crystal, space group, system, theory, remark, result
GaInCu2Se4, "I-4, #82", under biaxial strain of +1% in the (001) plane, DFT (LDA), -, computed band gap 0.0 eV
ordered W0.5Mo0.5O3, "P2_1/m, #11", under biaxial strain of +1% in the (001) plane, DFT-PBE, -, computed smallest direct gap 2.361 eV
ZnCdMgO3, "P3m1, #156", under biaxial strain of -1% in the (11-20) plane, DFT-PBEsol, -, strain normal to the (11-20) plane 0.924 %
NiHfSi2, "Pmm2, #25", under 20 GPa pressure, DFT-PBEsol, -, longest distance from Si to its first shell of neighbours 2.933 Å; change in volume -10.63 %
BaPO3, "P2_1/c, #14", uniaxially strained by +3% along [100], DFT-PBEsol, -, "hole mass (harmonic mean over directions) 3.140 m_e; energy relative to the unstrained cell 1.851 meV/atom; uniaxial stress, positive in tension 1.209 GPa"
Ni4Au2Fe, "R-3m, #166", -, DFT-PBEsol, doubtful: it includes the strain energy of another functional's geometry, formation energy 0.2 eV/atom
NiScSb, "F-43m, #216", at the lattice parameters of YNiSb, DFT-PBEsol, doubtful: the gap is so narrow that the bands may be inverted, hole mass (harmonic mean over directions) 0.311 m_e
Ta2LiRbO6, "Amm2, #38", -, MACE-MPA-0+D3(BJ) (machine-learned potential), -, formation energy -2.8 eV/atom
BeHg3Zn2Te6, Cm, -, DFT (r2SCAN), -, density 6.745 g/cm³; mean distance to the nearest neighbour 2.638 Å; lattice constant a 23.12 Å; lattice constant b 4.430 Å; lattice constant c 7.678 Å; β of the conventional cell 109.4 °
NiPb2N2, "I4/mmm, #139", -, rev-vdW-DF2, -, formation energy 0.5 eV/atom
SnSiO4, C2, +1.5% uniaxial strain along [010], DFT-PBE, -, mean electron effective mass 0.64 m_e
WSnO5, "Pm, #6", -, DFT-PBEsol, doubtful, mean electron effective mass 0.47 m_e
CaB2PtO6, "R-3, #148", under biaxial strain of +1.5% in the (10-10) plane, DFT-PBE, doubtful, mean electron effective mass 2.79 m_e
SnO, -, "2D slab, uniaxial strain ε_xx = +4.8%, x ∥ shortest lattice vector", DFT-PBE, -, mean distance to the nearest neighbour 2.223 Å; height between the outermost atoms 2.346 Å; shortest distance from O to its first shell of neighbours 2.223 Å; longest distance from O to its first shell of neighbours 2.280 Å; transverse strain in the plane -4.731 %
Al2NP, "P-6m2, #187", -, vdW-DF-cx, -, mean electron effective mass 0.15 m_e
ordered Ga0.5Al0.5As, "P3m1, #156", -, DFT-PBEsol, -, volume 23 Å³/atom